DFT results

Within SevenNet-l3i5 (machine-learned potential), tetragonal Co$_3$Ag$_2$Cu$_2$ (No. 107) is found to have a lowest ω$_{opt}$(Γ) (< 0 if imaginary) of 50.93 cm-1.
trigonal La$_3$YAl$_2$O$_9$ (No. 156) was studied in MACE-MPA-0 (machine-learned potential), where its lowest ω$_{opt}$(Γ) (< 0 if imaginary) equals -180.6 cm-1.
Hf4Pt3Au (Pm) was studied in DFT-PBEsol, where its lowest ω$_{opt}$(Γ) (< 0 if imaginary) equals 60.29 cm-1.
Within PET-MAD-S 1.6 (machine-learned potential), WMo2IrO8 (P2/m) is found to have a lowest ω$_{opt}$(Γ) (< 0 if imaginary) of 100.6 cm-1.